Calculated properties

- α-magnesium hydride(100) surface, film thickness 6.7 Å: DFT (PBEsol) surface energy γ 0.65 J/m2
- B2NP(11-20) surface (R3m), film thickness 10.2 Å: DFT (PBE) surface energy γ 0.36 J/m2
- InKTe2(101) surface (I4/mcm), film thickness 8.5 Å: PET-OMat-S (machine-learned potential) surface energy γ 0.27 J/m2
- CoCu3(110) surface (Fm-3m), film thickness 4.1 Å: PET-OMat-S (machine-learned potential) surface energy γ 1.56 J/m2
- As2BeGe(11-20) surface (R3m), film thickness 7.7 Å: PET-MAD-S 1.6 (machine-learned potential) surface energy γ 0.85 J/m2
- w-aluminum nitride(11-20) surface, film thickness 9.4 Å: DFT (PBEsol) (remark: doubtful: it includes the strain energy of another functional's geometry) surface energy γ 2.38 J/m2
- TaInS2 (P-6m2), (11-20) surface, 10.0 Å film: DFT (PBE) surface energy γ 1.00 J/m2
- w-boron nitride(10-10) surface (P63mc), film thickness 6.6 Å: PET-OMAD-S (machine-learned potential) surface energy γ 0.29 J/m2
- GeNiRuSi(100) surface (P21), film thickness 9.4 Å: DFT (PBE) surface energy γ 1.48 J/m2
- InSn(010) surface (C2/m), film thickness 5.7 Å: PET-OMat-S (machine-learned potential) surface energy γ 0.29 J/m2
- CNbTa(11-20) surface (P3m1), film thickness 7.8 Å: PET-MAD-S 1.6 (machine-learned potential) surface energy γ 3.58 J/m2
- As3GaIn4P2(11-20) surface (R3m), film thickness 6.3 Å: PBE+D3 (remark: doubtful: it includes the strain energy of another functional's geometry) surface energy γ 0.66 J/m2
- CaCl2 (Fm-3m), (111) surface, 7.6 Å film: PET-MAD-S 1.6+D3(BJ) (machine-learned potential) surface energy γ 0.32 J/m2
- TiCoSi (Pnma), (100) surface, 12.1 Å film: DFT (r2SCAN) (remark: doubtful: it includes the strain energy of another functional's geometry) surface energy γ 2.84 J/m2
- IrLaP(110) surface (I41md), film thickness 5.8 Å: DFT (PBEsol) surface energy γ 1.23 J/m2
- ordered Hf0.5Zr0.5O2(100) surface (Pmmn), film thickness 3.6 Å: rev-vdW-DF2 (remark: doubtful: it includes the strain energy of another functional's geometry) surface energy γ 1.25 J/m2